Calculated properties

Crystal, Symmetry, System, Functional, Remark, Electron work function [eV]
HfSnS2, R-3m, "(11-20) facet, 13.9-Å-thick slab", TM, -, 4.2
FeRh4Si2, R-3m, "(10-11) facet, 10.4-Å-thick slab", vdW-DF-C09, -, 4.4
CaAg2In, -, "(10-10) film, about 8 Å thick (on the ordered crystal's own axes)", DFT-HSE06, -, 3.3
La2Cu6P3, P-62m, "(10-10) facet, 18.5-Å-thick slab", DFT (LDA), -, 3.1
Hf4AuZnN2, P-6m2, "(11-20) facet, 8.0-Å-thick slab", DFT-r2SCAN, -, 3.3
RuB2 (ruthenium diboride), -, "(110) film, thickness ≈ 7 Å, P substituted for the outermost B", DFT (LDA), -, 5.2
AuAsTe, C2/m, "(1 0 0) facet, 5.9-Å-thick slab", DFT-HSE06, -, 4.4
Ti2TaNb8, C2/m, "(100) surface, 11.6 Å film", r2SCAN+D3(BJ)-ATM, -, 3.5
Fe4Pd4Ni, I4/mmm, "(001) surface, 5.4 Å film", DFT-HSE06, "doubtful: the run may have ended in a false, metastable or unconverged electronic or spin state", 4.1
Sc3BiTe2, I4/mmm, "(1 1 0) facet, 8.8-Å-thick slab", r2SCAN+D3(BJ)-ATM, -, 3.3
CaZn3Al, I4mm, "(1 0 0) facet, 6.2-Å-thick slab", DFT-HSE06, -, 3.7
Ag3CuIn, Pnma, "(1 0 0) facet, 3.5-Å-thick slab", DFT-PBEsol, -, 4.3
ZrTaC, C2/m, "(1 1 0) facet, 6.1-Å-thick slab", AM05, -, 2.5
Ti2Si, P6_3/mmc, "(11-20) facet, 8.8-Å-thick slab", DFT-HSE06, doubtful, 4.3
TaSeTe, P3m1, "sheet, 4 layers", r2SCAN+SOC, doubtful, 4.8
Ag3Te, P6_3/mmc, "(10-10) facet, 10.7-Å-thick slab", AM05, -, 4.5
PtAuAgZn, P4mm, "(110) surface, 4.1 Å film", DFT-r2SCAN, -, 4.8
TiVO4, Imm2, "(0 1 0) facet, 9.4-Å-thick slab", DFT-PBEsol, -, 4.5
RhPt3, Pm-3m, "(111) surface, 6.7 Å film", WC, -, 5.6
MoCo2, P6_3/mmc, "(10-10) facet, 12.0-Å-thick slab", DFT-PBEsol, -, 4.5
Mg2La3In4, C2/m, "(0 1 0) facet, 7.4-Å-thick slab", SG4, -, 3.5
Nb4Au, C2/m, "(0 0 1) facet, 10.8-Å-thick slab", DFT-r2SCAN, -, 3.7
Pb3SnS4, C2/m, "(0 1 0) facet, 10.4-Å-thick slab", DFT-PBEsol, doubtful, 4.1
Co3NiSiGe, Pmn2_1, "(1 0 0) facet, 3.7-Å-thick slab", DFT-HSE06, doubtful, 4.6